Calculated properties

Li2NiO2F in C2/m; r2SCAN+U; incompressibility: 114 GPa
CaNiAs₂O₇ in P-1, #2; r2SCAN+U; magnetization M: 0.0 Bohr magnetons per atom
Mn₃GeN in I4/mcm, #140; DFT (r2SCAN); G: 58 GPa; Young's modulus: 146 GPa
Ca₁₀Al₆Ge₉ (calcium aluminum germanide) in R-3m, #166; r2SCAN with the gap of HSE06, with independent particles; film extinction coefficient at 193 nm: 2.05; optical constant n of the film at a wavelength of 193 nm: 1.02
Ti₂Ag₅ intermetallic in I4/mmm, #139; DFT (r2SCAN); λep⟨(ħω)²⟩ in r²SCAN, including any correction for spin–orbit coupling: 65 meV²; α²F-weighted log-average phonon energy from r2SCAN, including any correction for SOC: 14.9 meV
LiNb₁₀O₁₈ (lithium niobium oxide) in P2₁/c, #14; DFT (r2SCAN); average interband ε2 from 800 to 2500 nm: 4.8; ⟨σ_abs⟩/V over the 700–1350 nm band for a small sphere in H₂O: 4.2 μm² per μm³; ⟨σ_abs⟩/V over the 400–700 nm band for a small sphere in H₂O: 12.7 μm² per μm³
Y₂IrGe (yttrium iridium germanide) in P2₁/m, #11; DFT (r2SCAN); ρ: 8.20 g/cm^3; formation energy with respect to competing phases: 22 meV atom⁻¹; crystal binding energy relative to isolated atoms: 5.75 eV per atom; D(EF): 0.70 per eV per atom
Cu₂MnAl Heusler alloy, (331) surface; DFT (r2SCAN); vacuum work function: 4.3 eV
Nb₂Mn₃Co intermetallic in P6₃/mmc, #194; DFT (r2SCAN); computed band-gap energy: 0.0 eV
NaZnAsO₄ in P6₃, #173; r2SCANh; magnetization M: 0.0 Bohr magnetons per atom
Sc₂BiAs (scandium bismuth arsenide) in R-3m, #166; r2SCAN+rVV10; incompressibility: 79 GPa
WGe₂ (tungsten germanide) in I4/mmm, #139, start: PBEsol; G₀W₀@PBEsol; G0W0/PBEsol hot-electron lifetime at 2 eV: 13.7 fs; electron λ_inel (2 eV, G₀W₀ on PBEsol): 7.7 nm; G0W0/PBEsol hot-hole lifetime at 2 eV: 15.2 fs; inelastic mean free path λh for holes at 2 eV from one-shot GW with a PBEsol starting point: 5.7 nm; electron λ_inel (5 eV, G₀W₀ on PBEsol): 2.3 nm
WCo3 in P-6m2, (10-12) surface; DFT (r2SCAN); surface energy σ: 2.2 J/m²
Zr₃TiN₄ (zirconium titanium nitride) in R-3m, #166; DFT (r2SCAN); electrical resistivity of a square nanowire 8 nm wide at room temperature (r2SCAN, with any SOC correction): 31.9 μΩ cm; Drude momentum relaxation time of electrons at room temperature in r2SCAN, with any spin-orbit coupling correction included: 4.6 fs; electron-phonon resistivity at 77 K in the Ziman approximation: 2.09 μΩ cm; Drude plasma frequency from r2SCAN, SOC-corrected where applicable: 7.03 eV; d ln ρe-ph/dT at room temperature (r2SCAN, SOC-corrected where applicable): 0.419 % per K; ρ_max/ρ_min over directions (r2SCAN, SOC-corrected where applicable): 1.06
Ba₂BiIrO₆ (barium bismuth iridium oxide) in R-3, #148; DFT (r2SCAN); magnetization M: 0.0 Bohr magnetons per atom
MgS (magnesium sulfide) in F-43m, #216, temperature: 300, mass of: S, mass: 127.6; Boltzmann equation in r2SCAN+rVV10, with S's mass set to 127.6; relative coherence contribution to the lattice thermal conductivity at room temperature (BTE, r2SCAN, one element's mass changed): 0.34 %; Γ_4ph/Γ_total of heat-carrying phonons at room temperature (r2SCAN, BTE, mass of one element changed): 15.0 %; phonon MFP at 50% κL accumulation at room temperature from the r2SCAN BTE with the atomic mass of one element modified: 82.2 nm; κL along a at room temperature (BTE, r2SCAN, one element's mass modified): 34.17 W m-1 K-1; κL along b at room temperature (r2SCAN, phonon BTE, modified mass for one element): 34.17 W m-1 K-1; phonon thermal conductivity in the c direction at room temperature from the BTE with r2SCAN force constants and one element assigned a different mass: 34.17 W m-1 K-1
SnV₄O₁₂ (tin vanadium oxide) in C2, #5; DFT (r2SCAN); volume per atom: 15 Å^3/atom
Zn₃SeS₂ in P3m1, #156; hybrid DFT (HSE06); volume per atom: 21 Å^3/atom
BaZn₂BeO₄ (barium zinc beryllium oxide) in I-42m, #121; DFT (r2SCAN); formation energy: -2.1 eV per atom
Sc₄PtGa₃ intermetallic in Im-3m, #229, (111) surface; DFT (r2SCAN); surface energy σ: 1.3 J/m²
ZrTi₃N₄ (zirconium titanium nitride) in Cmmm, #65; linear response in r2SCAN; electron-phonon coupling parameter λel-ph: 0.82
α-GaGeTe, temperature: 300; Boltzmann equation in the hybrid HSE06+D3; average lattice thermal conductivity at room temperature from the Boltzmann transport equation (HSE06): 13.86 W m-1 K-1; lowest principal lattice thermal conductivity (LTC) at room temperature from an HSE06 phonon BTE calculation: 3.424 W m-1 K-1; lattice thermal conductivity anisotropy ratio κ_max/κ_min at room temperature (BTE, HSE06): 5.57; mode-averaged relative phonon linewidth ⟨Γ/ω⟩ (HSE06 + BTE, 300 K): 0.52 %; relative coherence contribution to the lattice thermal conductivity at room temperature (BTE, HSE06): 0.29 %
Ag₂InAlSe₂S₂ in C2, #5; DFT (r2SCAN); BTE-calculated LTC along the a axis at room temperature using r2SCAN: 0.55 W m-1 K-1; b-axis κl at room temperature obtained by solving the BTE with the r²SCAN functional: 0.45 W m-1 K-1; c-axis phonon thermal conductivity κph at room temperature (Boltzmann transport equation, r²SCAN meta-GGA): 0.64 W m-1 K-1; phonon mean-free-path at a normalised accumulated thermal conductivity of 0.5 at room temperature (Peierls–Boltzmann equation, r²SCAN): 5.4 nm; Tr(κL)/3 of the isotopically pure material at room temperature (BTE, r2SCAN functional): 0.54 W m-1 K-1; four-phonon contribution to the total scattering rate of heat-carrying phonons at room temperature (BTE, r2SCAN): 36.0 %
Y3P2Te in P-3m1; the bands' velocities (r2SCAN, with PBEsol's spin-orbit correction); Drude plasma frequency from r2SCAN, SOC-corrected where applicable: 3.38 eV
CuIn₃Sb₂Te₂ in P-4m2, #115; HSEsol; formation energy: -0.3 eV per atom
K2Sb4O11 in C2/m; r2SCANh; computed band-gap energy: 3.8 eV
ZnIn₄P₄S in R3m, #160, temperature: 300, grain: 20; Boltzmann equation in PET-MAD, on a structure that the potential relaxed and DFT didn't; average lattice thermal conductivity at room temperature for a grain size of 20 nm (BTE, machine-learning potential): 2.39 W m-1 K-1
chalcopyrite AgGaTe₂; Meep, on r2SCAN with the gap of HSE06; zone efficiency of a planar lens at 365 nm: 12.2 %
V2Mn3Al in P-3m1; DFT (r2SCAN); magnetization M: 0.7 Bohr magnetons per atom
AsN₉ in P2₁/c, #14, element: N, site: N2; BSE on r2SCAN; energy of the first N K-edge peak below the conduction band minimum (BSE): 2.6 eV; X-ray linear dichroism (XLD) at the nitrogen K edge: 6.46 Mb
CdRh2O4 in Fd-3m; r2SCANh; total (electronic + ionic) dielectric constant: 10
cubic antiperovskite MgNi₃C; DFT (r2SCAN); volume per atom: 11 Å^3/atom